Computed values

Zn2CuHf [F-43m, no. 216] | DFT (r2SCAN) | electrons per atom (filled shells, Hf 5d) 4.0 | band centre from the Fermi level (filled shells, Hf 5d) -2.81 eV | electrons per atom (filled shells, Cu 3d) 9.7 | band centre from the Fermi level (filled shells, Cu 3d) -3.83 eV | electrons per atom (filled shells, Zn 3d) 9.9 | band centre from the Fermi level (filled shells, Zn 3d) -7.91 eV
Sn2Nb3ScC2 [P3m1, no. 156] | DFT (r2SCAN) | interband ε2 (3 eV) 15 | interband ε2 (5 eV) 12
GaPd6As [P4/mmm, no. 123] | DFT (r2SCAN) | shear modulus 46.5 GPa | Young's modulus 128 GPa | Poisson ratio 0.38 | density 10.9 g/cm³ | hydrostatic bulk modulus 174 GPa | universal anisotropy index 0.82
La2Cu3In5 [Ibam] | DFT (r2SCAN) | electrons per atom (filled shells, In 5s) 1.1 | band centre from the Fermi level (filled shells, In 5s) -5.68 eV | electrons per atom (filled shells, In 5p) 2.3 | band centre from the Fermi level (filled shells, In 5p) -2.55 eV
Ce4BaS8 [C2/m, no. 12] | r2SCAN+rVV10 | nearest neighbours (Ce–S) 2.72 Å | nearest neighbours (Ba–S) 3.17 Å
C32H26CoF6N2O6 [P-1, no. 2] | r2SCAN+rVV10 | magnetic moment 0.0 μB/atom
Ga2Au2Mg3 [Cmmm, no. 65] | DFT (r2SCAN) | nearest neighbours (Ga–Ga) 2.48 Å | nearest neighbours (Au–Ga) 2.75 Å | nearest neighbours (Mg–Ga) 2.86 Å | nearest neighbours (Mg–Mg) 2.94 Å
Ni2NbTaB2 [Amm2, no. 38] | DFT (r2SCAN) | interband ε2 (3 eV) 20 | interband ε2 (5 eV) 10
RhPuAsH [P4/nmm, no. 129] | DFT (r2SCAN) | states at Fermi level with spin-orbit coupling 0.63 per eV per atom
barium cerium niobate [C2/m, no. 12] | r2SCAN+U | other spins edge below the valence band top 3.09 eV | other spins edge above the conduction band bottom 0.06 eV
Ti2AlC [R-3m] | DFT (r2SCAN) | states at the Fermi level per eV per atom of its element (Ti 3d) 0.47 | states at the Fermi level per eV per atom of its element (Al 3p) 0.16 | states at the Fermi level per eV per atom of its element (C 2p) 0.034
Zn3Ni12Ti [P4/mmm, no. 123] | DFT (r2SCAN) | plasma frequency 3.54 eV | rms Fermi velocity 2.86 ×10⁵ m/s | resistivity times mean free path 13.6 ×10⁻¹⁶ Ω m² | lowest plasma frequency 2.45 eV | highest plasma frequency 3.97 eV | resistivity times mean free path along best axis 10.7 ×10⁻¹⁶ Ω m²
LaCo2Ni [R3m] | DFT (r2SCAN) | shear modulus 18.9 GPa | Young's modulus 52.8 GPa | Poisson ratio 0.40 | density 7.43 g/cm³ | hydrostatic bulk modulus 86.5 GPa | universal anisotropy index 58
CaNiGa2 [Cmcm] | DFT (r2SCAN) | wavelength (dip in reflectance) 480 nm | reflectance (dip in reflectance) 43 %
NaCr3O8 [C2/m] | r2SCAN + SOC | magnetic anisotropy constant 0.046 MJ/m³ | magnetic anisotropy energy 0.045 meV per magnetic atom
NiMgKIO6 [P312, no. 149] | r2SCAN shifted to the HSE06 gap | onset of direct absorption at 1 per μm 4.59 eV | calculated onset above band gap 0.61 eV | onset of direct absorption at 10 per μm 4.90 eV | direct absorption at 589 nm 0.00 per μm | efficiency of an ideal solar cell 0.5 μm thick by direct absorption 0.0 %
Cs2KYbBr6 [Fm-3m] | r2SCAN+rVV10 | formation energy -2.0 eV/atom
PdAs4 [P21/c] | DFT (r2SCAN) | formation energy -0.2 eV/atom
Sn4Cu4Nd3 [Immm, no. 71] | DFT (r2SCAN) | mean Bader charge (Nd) 1.45 e | mean Bader charge (Cu) -0.33 e | mean Bader charge (Sn) -0.76 e
CsAuN12 [C2/c, no. 15] | DFT (r2SCAN) | hole mass (at 15° from [101]) 9.7 m_e | hole mass (along b) 14 m_e | hole mass (at 22° from c) 28 m_e
AlP3 [R-3m, no. 166] | DFT (r2SCAN) | colour CIELAB (L*) 75 | colour CIELAB (a*) 1 | colour CIELAB (b*) -4 | colour CIELAB (C*) 4
Mn3GeC [I4/mcm, no. 140] | DFT (r2SCAN) | absorption of a small sphere in water (400 to 700 nm) 14 μm²/μm³ | absorption of a small sphere in water (700 to 1350 nm) 4.1 μm²/μm³
AgCeSrSe3 [Cmcm, no. 63] | r2SCAN+rVV10 | nearest neighbours (Ag–Se) 2.62 Å | nearest neighbours (Ce–Se) 3.00 Å | nearest neighbours (Sr–Se) 3.10 Å
Ag5Se2S [Imm2, no. 44] | DFT (r2SCAN) | bulk modulus 48 GPa